1. MgZnS<sub>2</sub> (P3m1): HSE calculated band gap 3.73 eV